{"formula": "InGa3P2As2", "sg": "R3m, #160", "case": "phosphorus-site nitrogen (N_{P}) (next to 3 Ga and 1 In), 1 of 8 replaced", "xc": "r²SCAN", "lattice constant a [Å]": 3.961, "lattice constant c [Å]": 39.16, "mean distance from the doped site to its 4 nearest neighbours [Å]": 2.158, "change in volume per atom [%]": -2.838}
{"formula": "Ti2TaVO8", "sg": "Imm2, #44", "xc": "DFT-LDA", "density of states within about 0.4 eV of the Fermi level [states/eV per atom]": 0.395, "spin polarisation near the Fermi level [%]": 70.04, "largest spin moment on one atom [μB]": 1.454}
{"formula": "TaRu", "case": "(010)-oriented film, ~10 Å thick, outermost Ru replaced by Ni", "xc": "HSE", "calculated band gap [eV]": 0.00}
{"formula": "BaMgAuZn", "sg": "R3m, #160", "xc": "DFT-LDA", "density of states within about 0.2 eV of the Fermi level [states/eV per atom]": 0.528, "mean Fermi velocity [10⁵ m/s]": 5.923}
{"formula": "TiIrNi2Ge2", "sg": "P4mm, #99", "xc": "r²SCAN+rVV10", "calculated band gap [eV]": 0.00}
{"formula": "NaHS", "sg": "R3m", "case": "(11-20) surface, 6.6 Å film", "xc": "r²SCAN+D4", "electron affinity [eV]": 1.83}
{"formula": "Chevrel-phase Mo6TlS8", "case": "sulfur-site chlorine (Cl_{S}) (3-fold site), 1 of 16 replaced", "xc": "rSCAN", "density of states within about 0.4 eV of the Fermi level [states/eV per atom]": 0.548}
{"formula": "Y4Pd2Ag", "sg": "R-3m, #166", "case": "(10-11) surface, t_film = 8.4 Å", "xc": "r²SCAN", "surface energy [J/m2]": 0.95}
{"formula": "Ti2Co", "sg": "Fd-3m, #227", "xc": "r²SCAN", "formation energy [eV/atom]": -0.22}
{"formula": "Au3VSe4", "sg": "P-43m, #215", "case": "neutral selenium vacancy (Vac_{Se}), 32 atoms per supercell, pure elements as reference", "xc": "DFT-LDA", "remark": "doubtful: it includes the strain energy of another functional's geometry", "formation energy [eV]": 1.19}
{"formula": "TiAu2", "sg": "I4/mmm, #139", "case": "(101) surface, t_film = 15.8 Å", "xc": "SOGGA", "density of states within about 0.2 eV of the Fermi level [states/eV per atom]": 0.833, "spin polarisation near the Fermi level [%]": 20.00, "largest spin moment on one atom [μB]": 0.364}
{"formula": "Ba4Ag2N", "case": "(010) film, about 12 Å thick (on the ordered crystal's own axes), with Ca for the outermost Ba", "xc": "HISS", "work function [eV]": 2.51}
{"formula": "Sc12Al4PO23", "sg": "P1", "xc": "GGA-PBEsol", "largest spin moment on one atom [μB]": 0.409}
{"formula": "Cd2Mn3O8", "sg": "C2/m, #12", "case": "oxygen-site sulfur (S_{O}) (site 1 of 3), 1 of 16 replaced", "xc": "r²SCAN+rVV10", "remark": "not the ground state", "net spin moment of the cell [μB]": 18, "largest spin moment on one atom [μB]": 2.728}
{"formula": "BaMg2InGa", "sg": "I4mm, #107", "case": "neutral magnesium vacancy (V_{Mg}), periodic cell with 25 atoms", "xc": "MS-PBEl", "density of states within about 0.4 eV of the Fermi level [states/eV per atom]": 0.581}
{"formula": "brownmillerite Ca2Al2O5", "case": "aluminum-site ruthenium (Ru_{Al}) (4-fold site), 1 of 8 replaced", "xc": "HSE", "calculated gap between filled and empty levels [eV]": 2.748, "net spin moment of the cell [μB]": 3, "largest spin moment on one atom [μB]": 1.779}
{"formula": "KTaO3", "sg": "C2/m, #12", "case": "neutral oxygen vacancy (V_{O}) (site 2 of 3), 30 atoms per supercell, pure elements as reference", "xc": "MACE-MPA-0 (machine-learned potential)", "formation energy [eV]": 6.60}
{"formula": "Fe3Co5", "sg": "P3m1, #156", "xc": "PET-OMat-S (machine-learned potential)", "formation energy [eV/atom]": 0.05}
{"formula": "VNi2Ga", "sg": "I4/mmm, #139", "xc": "PET-OMat-S (machine-learned potential)", "remark": "doubtful: it relaxed to a cell whose proportions differ from the given one's by over 8%", "shear modulus (Hill average) [GPa]": 34.89, "Young's modulus (Hill average) [GPa]": 98.33, "elastic constant C11 [GPa]": 280.3, "elastic constant C12 [GPa]": 81.42, "elastic constant C13 [GPa]": 178.3, "elastic constant C33 [GPa]": 184.9}
{"formula": "KHBr2", "sg": "I4/mcm", "case": "(100) surface, 10.9 Å film", "xc": "HSE", "calculated band gap [eV]": 5.60}
{"formula": "Zr2S", "sg": "P-3m1", "case": "(11-20) surface, 14.1 Å film", "xc": "r²SCAN", "density of states within about 0.2 eV of the Fermi level [states/eV per atom]": 0.597}
{"formula": "TlNO2", "sg": "P3121, #152", "xc": "r²SCAN", "elastic constant C44 [GPa]": 8.99, "Poisson's ratio (Hill average)": 0.332, "longitudinal speed of sound in a polycrystal [km/s]": 2.528, "transverse speed of sound in a polycrystal [km/s]": 1.267, "elastic Debye temperature [K]": 166.8}
{"formula": "Sc2In2GaN5", "sg": "Immm, #71", "case": "(010) surface, t_film = 4.6 Å", "xc": "HSE", "calculated smallest direct gap [eV]": 1.949}
{"formula": "PbGe2Br6", "sg": "C2/m", "case": "sheet, 3 layers", "xc": "DFT-LDA", "remark": "doubtful", "hole mass (harmonic mean over directions) [m_e]": 1.295}